crystal, case, functional, remark, quadrupole coupling constant C_Q of ¹¹⁵In [MHz], asymmetry η_Q of the quadrupole coupling tensor
"InGaZnO4 (amorphous, low density, 5.24 g/cm³)", "In atom (bonded to 5 O at 2.10 to 2.14 Å), quenched sample no. 7, free of defects", r2SCAN, "such values missed their lab check, which had only other elements; a learned potential made the glass", 177, 0.61